First-principles data

With r²SCAN, we obtain for vacancy-mediated migration of Pd in NbAl3 (niobium trialuminide) (I4/mmm, No. 139) (on Al's site, paired with a vacancy of Al) a Pd magnetic moment at the saddle point of 0.09 μ_B, a defect relaxation volume in the saddle-point configuration of 1.9 Å³, a d_min(Pd-Al) at the TS of 2.39 Å and a d_min(Pd-Nb) at the TS of 2.71 Å.